First-principles data

According to rev-vdW-DF2, an ordered monolayer of the sulfonic acid C6H6O3S (R-SO3H → RSO3* + H*, R = phenyl, H* on a surface anion) on clean monoclinic ZrO2(-111) (4.51 molecules/nm², 2 per cell) has an average number of bonds to the surface of 1.5 per molecule and a mean molecule–substrate oxygen–zirconium bond distance of 2.23 Å.